DFT results

Calculations on a substitutional nitrogen impurity at the sulfur site (N(S)) in triclinic AgZn3GaS5 (No. 1) (site 1a at 0.14 0.52 0.61) with r2SCAN with HSE06 band edges (remark: further charges may be stable) yield a 300 K emission peak width (FWHM) for capture of a CBM electron by the 0 charge state of 0.27 eV.

Calculations on a substitutional fluorine impurity at the selenium site (F(Se)) in 2H-MoSe2 (No. 194) with DFT-HSE06 yield a 300 K emission peak width (FWHM) for capture of a CBM electron by the +1 charge state of 0.32 eV.